* orthorhombic SrMg₂TcN₄ (Pmn2₁): r2SCAN meta-GGA formation energy from the elements -0.76 eV per atom
* scheelite LuPO₄: r2SCAN meta-GGA oxygen electric field gradient (Vzz) 10.1 ×10²¹ V/m², oxygen electric field gradient (EFG) asymmetry parameter 0.46, abs(CQ) for O 6.27 MHz, O NQR frequency ν_NQR (highest line) 1.81 MHz
* cubic NaYB₁₂ (Fm-3m): r2SCAN meta-GGA real part of the dielectric function at 633 nm 12, imaginary part of the dielectric function at 633 nm 0.40
* orthorhombic Hf₄PdZn (Cmmm): r2SCAN meta-GGA real part of the dielectric function at 633 nm 3.6, imaginary part of the dielectric function at 633 nm 22